First-principles data

| Crystal | System | Functional | Remark | Result |
|---|---|---|---|---|
| wurtzite GaN | Mg interstitial defect (Mg_{i}), charge +2 | hybrid DFT (HSE06) | - | Mg self-force constant along the softest principal axis 12.6 eV/Å²; Mg self-force constant in the principal direction of intermediate stiffness 18.5 eV/Å²; on-site force constant of Mg along the stiffest direction 18.5 eV/Å² |
| the gas-phase dissociative ionization e⁻ + InMe(NH2)2 → InMe(NH2) + NH2⁺ + 2 e⁻ | - | CCSD(T)//ωB97X-D3(BJ) | not checked against measurements | thermochemical onset at 0 K 14.31 eV |
| elementary step CH3CHC* + * → CH2CHC* + H* on TaSi2(10-12) with Si termination | - | r2SCAN+rVV10//rev-vdW-DF2 | the same calculation in rev-vdW-DF2 missed its lab check | E_a from the adsorbed reactant 0.99 eV |
| a Si dangling bond (backed by two Ge and one O) near the interface of HfO2/SiO2 on Si0.75Ge0.25(001) strained to Si | 0.4 Å into the Si0.75Ge0.25 from interface 4, the lower (001) face of Si0.75Ge0.25 against SiO2, total charge 0, reaction: Si-H + H2O → Si-OH + H2 | r2SCAN+rVV10 | one path at one site in one model; the products have a lower arrangement; not checked against measurements | backward barrier 1.44 eV; ΔE_rxn 1.00 eV |
| amorphous InGaZnO4 (cooled at 270 K/ps) | O atom (bonded to 2 In and 2 Zn; 3.14 Å from the defect) at an O vacancy holding two H (charge +2; as one H on metal and a hydroxyl; the missing O was bonded to 3 Zn; nearest metals Zn at 1.8 Å, Zn at 2.2 Å, Zn at 2.5 Å, Zn at 3.2 Å and In at 3.7 Å) | LAK on r2SCAN geometries | such values missed their lab check; a learned potential made the glass | ¹⁷O C_Q -1.89 MHz |
| Ir(ads) on Ir(211) (H precoverage: 5.5 atoms per nm²) | 1.09 nm² cell | rev-vdW-DF2 | this method missed its lab check on clean surfaces | ΔE_form vs. Ir(s) 1.04 eV; coverage-induced change in adsorption energy from the clean surface (positive if weaker) 0.51 eV |
| the reaction Al(C2H5)2I* → Al(C2H5)2* + I* on Al-terminated Al3Ta(110) | - | RPBE//rev-vdW-DF2 | - | E_a from the adsorbed reactant 0.27 eV; E_a,app (from the gas-phase reactant) -0.32 eV |
| bare W(110) versus amorphous Si3N4 with 4.3 NH2 and 4.3 NH per nm² | initial uptake of Mo(C6H6)2 after the inhibitor bis(dimethylamino)dimethylsilane (100 Pa; a layer with a one-molecule gap in each cell wherever it stays), precursor at 10 Pa | transition-state theory on optB88-vdW//r2SCAN+rVV10 (no better than guessing on published processes) | r2SCAN+rVV10 missed its lab check on sticking probabilities; first steps on ideal surfaces, not a film's selectivity; one patch of a glass that a learned potential made; the limits are for a further step that takes 1 s or no time; the slab has a lower form; this approach missed its lab check on selectivity; uptake on Si3N4 may be too low; uptake on W(110) may be too high | lower limit of the common logarithm of the W(110)-to-Si3N4 uptake-rate ratio at 150 °C 15.0; lower limit of the common logarithm of the W(110)-to-Si3N4 uptake-rate ratio at 250 °C 13.1; lower limit of the common logarithm of the W(110)-to-Si3N4 uptake-rate ratio at 350 °C 11.8; upper bound on log10 of the uptake-rate ratio, W(110) to Si3N4, at 150 °C 17.5; upper bound on log10 of the uptake-rate ratio, W(110) to Si3N4, at 250 °C 15.0; upper bound on log10 of the uptake-rate ratio, W(110) to Si3N4, at 350 °C 13.3 |